LAK on r2SCAN geometries gives wurtzite CdSe (P63mc) with Ga on 2.78% of the Cd sites (4.9×10²⁰ cm⁻³) (periodic array of neutral dopants, at the undoped r2SCAN+rVV10 lattice, no spin-orbit coupling) (remark: the same calculation in HSE06 missed its lab check) a Fermi level above the valence band edge of 2.359 eV, a rise of the absorption edge of 1.032 eV, an optical effective mass of the electrons of 0.354 m_e and a unscreened plasma energy of 1.38 eV. TASK on r2SCAN geometries gives rutile GeO2 (P42/mnm) doped with F on 2.08% of the O sites (1.5×10²¹ cm⁻³) (non-SOC calculation, ordered array of neutral impurities, host at its undoped r2SCAN lattice constants) (remark: the same calculation in HSE06 missed its lab check) a Fermi level above the valence band edge of 4.501 eV, a rise of the absorption edge of 1.358 eV, an optical effective mass of the electrons of 0.507 m_e and a unscreened plasma energy of 2.01 eV.